Compound, Case, Method, Remark, Result
V_Si near the Si4O5N2/Si(001) interface, "4-fold Si-coordinated site in Si, 7.7 Å away from interface 1, EF = EV(Si), μ from elemental Si", HISS, one site in one model; a nearby site is lower; a lower state of another sort isn't counted; not checked against measurements, formation energy (charge +1) 4.08 eV
amorphous InGaZnO_x (In/Ga/Zn molar ratio 10/1/1), "O vacancy holding one H (charge 0; as H on metal; the missing O was bonded to 2 In and 1 Ga; nearest metals In at 2.1 Å, Ga at 2.2 Å, In at 2.4 Å, Zn at 3.8 Å and In at 3.9 Å)", hybrid DFT (HSE06), not checked against measurements; a learned potential made the glass; it may ionize in a larger cell, energy relative to the mean of the two neighbouring charge states (positive if this form is never stable) 1.29 eV
"adsorbed PH3 on a hydroxylated monoclinic ZrO2(-111) slab with 2.3 terminal OH, 2.3 bridging OH and 2.3 H2O per square nanometre", 0.75 intact molecules per nm², r2SCAN+rVV10, -, deformation energy of the surface 0.09 eV; deformation energy of the adsorbate 0.04 eV; interaction energy of the deformed adsorbate and surface -0.78 eV; nonlocal dispersion term of the adsorption energy -0.21 eV; zero-point energy change on adsorption 0.07 eV; highest harmonic wavenumber of the adsorbate 2460 cm-1
Ge (Fd-3m) with Cd on 3.12% of the Ge sites (1.4×10²¹ cm⁻³), "periodic array of neutral dopants, at the undoped r2SCAN lattice, no spin-orbit coupling, conduction band edge taken at L", TASK on r2SCAN geometries, the same calculation in HSE06 missed its lab check, rise of the absorption edge (undoped host with as many holes in jellium) 1.373 eV; optical effective mass (undoped host with as many holes in jellium) 0.345 m_e; unscreened plasma energy (undoped host with as many holes in jellium) 3.31 eV
"W(CO)6 on Ge(100)-(2×1) where every dimer carries one OH on one atom and one H on the other, the OH always on the same side of the row", 0.78 intact molecules per nm², HSE06-D3//r2SCAN+rVV10, not checked against measurements, adsorption energy (negative if bound) -0.67 eV
amorphous In-Zn oxide (In:Zn = 1:1), "O atom (bonded to 3 In and 1 Zn; 3.84 Å from the defect) at interstitial H (charge -1; as a hydroxyl; nearest metals Zn at 2.5 Å, Zn at 2.5 Å, In at 2.6 Å, In at 2.9 Å and In at 3.1 Å)", LAK on r2SCAN geometries, "such values missed their lab check; a learned potential made the glass; it may ionize in a larger cell; metals trap two of the electrons, and in HSE06 such forms are almost never as stable as charge +1; includes a lasting rearrangement of the glass; the sign means little, as η is near 1", quadrupole coupling C_Q of ¹⁷O 1.91 MHz
Si–Ge bond cleavage in SiH2(GeH3)-GeH3 (a cluster model of SiGe) by F⁻ in aqueous solution, "no added explicit waters, c(etchant) = 1 mol dm⁻³, via an associative pathway", r2SCAN-D4/SMD//B3LYP-D4, "this method missed its lab check; no saddle was found, so a constrained structure stands in for it; with so few waters the separated reactants lie too high, so the etchant seems too reactive", "Gibbs energy of the first transition state relative to the separated reactants (Si-F forms, 25 °C) 17.8 kJ/mol; Gibbs energy of the second transition state relative to the separated reactants (Si-Ge breaks, 25 °C) -9.4 kJ/mol"
amorphous Al2O3 with a surface F coverage of 7.2 nm⁻², "etch step *AlF2 + *O + HF(g) + H2O(g) → *AlF2-F + *O-H + H2O(g), where F is shared with Al (HF splitting its H-F bond over AlF2 and O, with H2O as the proton's relay), Al site starting with two Al–F bonds (1.65, 1.72 Å) and two Al–O bonds (1.79, 1.82 Å), 1.11 nm² periodic cell", r2SCAN+rVV10, "one patch of a glass that a learned potential made; one site of one small amorphous model; other bonds change too; the surface is metastable, as it has a lower form", "highest occupied level of the slab (after the step, with any gaseous product gone, relative to vacuum) -8.52 eV; lowest unoccupied level of the slab (after the step, with any gaseous product gone, relative to vacuum) -3.95 eV; change in the cell's outward dipole (after the step, with any gaseous product gone, from the surface before the step) 0.02 e Å"